Simulation summary

Q: What does PBE+U give for Gd4CdCoS8 (F-43m)?
A: The lattice constant a is 11.23 Å.

Q: What does DFT (PBE) give for TiSiN (I41md, #109)?
A: The lattice constant a is 4.239 Å, the lattice constant c is 7.629 Å, the density is 4.360 g/cm³, the mean distance to the nearest neighbour is 1.954 Å, the shortest distance from N to its first shell of neighbours is 1.883 Å and the longest distance from N to its first shell of neighbours is 2.128 Å.

Task: estimate the DFT (PBEsol) result for MgLiH2 (P4/mmm, #123) (at p = 10 GPa).
Answer: lattice constant a 3.594 Å, lattice constant c 2.952 Å, density 1.448 g/cm³ and mean distance to the nearest neighbour 1.929 Å

Task: estimate the DFT (PBEsol) result for Rh2CdSn (Fm-3m) (at 5 GPa).
Answer: lattice constant a 6.309 Å, density 11.56 g/cm³, mean distance to the nearest neighbour 2.732 Å, shortest distance from Rh to its first shell of neighbours 2.732 Å, longest distance from Rh to its first shell of neighbours 2.732 Å and change in volume -2.586 %

Q: What does DFT (PBE) give for SnTiBa2O6 (P4mm, #99) (-1% (001) biaxial strain)?
A: The lattice constant a is 5.715 Å, the lattice constant c is 4.238 Å, the density is 6.445 g/cm³, the mean distance to the nearest neighbour is 2.144 Å, the shortest distance from Ti to its first shell of neighbours is 1.814 Å and the longest distance from Ti to its first shell of neighbours is 1.980 Å.

Q: What does DFT (PBEsol) give for Ni3PtGe4 (Pm, #6) (+1.5% (100) biaxial strain)?
A: The lattice constant a is 5.314 Å, the lattice constant b is 3.562 Å, the lattice constant c is 5.955 Å, the density is 9.748 g/cm³, the mean distance to the nearest neighbour is 2.369 Å and the shortest distance from Ni to its first shell of neighbours is 2.306 Å.

Q: What does PBE+D3(BJ) give for ReMoS3Se (P3m1, #156)?
A: The lattice constant a is 3.173 Å, the lattice constant c is 24.32 Å, the density is 7.163 g/cm³ and the mean distance to the nearest neighbour is 2.417 Å.

Task: estimate the DFT (PBEsol) result for TaCo6GeSi (P-6, #174) (treated as non-magnetic).
Answer: lattice constant a 6.695 Å, lattice constant c 2.643 Å, density 10.28 g/cm³ and mean distance to the nearest neighbour 2.379 Å

Q: What does DFT (PBE) give for Nb4CN3 (Pm, #6) (-1.5% (100) biaxial strain)?
A: The lattice constant a is 5.406 Å, the lattice constant b is 3.051 Å, the lattice constant c is 5.957 Å, the density is 7.423 g/cm³, the mean distance to the nearest neighbour is 2.054 Å and the shortest distance from C to its first shell of neighbours is 2.171 Å.

Q: What does DFT (PBEsol) give for TaTiC2 (R-3m, #166) (ε_[1-100] = +1.6%, uniaxial)?
A: The lattice constant a is 3.134 Å, the lattice constant c is 30.09 Å, the density is 9.935 g/cm³, the mean distance to the nearest neighbour is 2.182 Å, the shortest distance from Ta to its first shell of neighbours is 2.193 Å and the longest distance from Ta to its first shell of neighbours is 2.232 Å.

Task: estimate the DFT (PBEsol) result for Na3AsSe4 (P-421c) (+1.5% biaxial strain in the (001) plane).
Answer: lattice constant a 7.386 Å, lattice constant c 7.223 Å, density 3.876 g/cm³, mean distance to the nearest neighbour 2.590 Å, shortest distance from Na to its first shell of neighbours 2.973 Å and longest distance from Na to its first shell of neighbours 3.719 Å

Task: estimate the DFT (PBE) result for InB3P4 (P-43m, #215) (ε_[111] = +1.6%, uniaxial).
Answer: lattice constant a 4.947 Å, density 3.720 g/cm³, mean distance to the nearest neighbour 2.107 Å, shortest distance from In to its first shell of neighbours 2.368 Å, longest distance from In to its first shell of neighbours 2.372 Å and mean transverse strain -0.306 %